Simulation summary

Task: estimate the DFT (r2SCAN) result for a Zn atom (bonded to 4 O; 3.54 Å from the defect) at an O vacancy (charge 0; the missing O was bonded to 1 In, 1 Ga and 1 Zn; nearest metals In at 1.5 Å, Zn at 1.7 Å, Ga at 2.7 Å, Zn at 2.9 Å and Zn at 3.5 Å) in amorphous InGaZnO4 of low density (4.75 g/cm³) (remark: such values missed their lab check; a learned potential made the glass; includes a lasting rearrangement of the glass).
Answer: C_Q (e²qQ/h) of ⁶⁷Zn -26.0 MHz and EFG tensor asymmetry 0.32